| compound | space group | system | theory | result |
|---|---|---|---|---|
| ThAsH | P-6m2 | temperature: 300 | HSE06 | lattice thermal conductivity along c at 300 K by the Boltzmann equation in HSE06 24.15 W/(m K) |
| Ni3InGa2 | P6/mmm | - | phonons alone in r²SCAN, at 300 K | mean free path of electrons at 300 K in r2SCAN 12.7 nm |
| Fe₂PdPt(111) slab | P4/mmm | - | r2SCAN | work function 4.62 eV |
| BaCu₂Sb₄ | Fddd | - | r²SCAN+rVV10 | formation energy -0.30 eV per atom |
| zinc metavanadate | C2/m | temperature: 300 | Boltzmann equation in PET-MAD, on a structure that the potential relaxed and DFT didn't | mean width of the phonons, as a share of their frequency, at 300 K by the Boltzmann equation in a learned potential 13.72 % |
| Ba₂AgSc₂Ge₂VO₁₂ | I4₁/acd | - | r2SCAN | formation energy -2.65 eV per atom |
| TaWC₂ | P-6m2 | - | r2SCAN | bulk modulus 348 GPa |
| PrNiPbH₂ | P6₃/mmc | - | r²SCAN, harmonic | root-mean-square displacement of Ni along one axis at 298 K by r2SCAN 0.088 Å |
| TcPt₂(01-11) slab | P-3m1 | - | r²SCAN+rVV10 | surface energy 2.29 J/m² |
| CdIn | I4₁md | - | r²SCAN, from the optical spectrum | plasma energy of the free electrons 7.45 eV |
| Mn₃Co₃Ge₂Si | P-62m | - | r2SCAN | bulk modulus 154 GPa |
| BaAcH₄ | P4/mmm | - | r2SCAN | formation energy -0.64 eV per atom |